Simulation summary

* aqueous [Sb(C2O4)(OH)4]⁻, octahedral, singlet, ligand bound by 2 carboxyl O; ligand, in any protonation state: oxalate: ωB97M-V/SMD//B3LYP-D4 with 12 explicit outer waters total intrinsic atomic orbital (IAO) charge on the outer waters -0.24 e
* [Ni(C10H13N2O8)]⁻(aq), octahedral, triplet, ligand bound by 2 amine N and 4 carboxyl O, protonated at carboxyl O; ligand, in any protonation state: ethylenediaminetetraacetate: ωB97M-V/SMD//B3LYP-D4 with 12 explicit outer waters total intrinsic atomic orbital (IAO) charge on the outer waters -0.46 e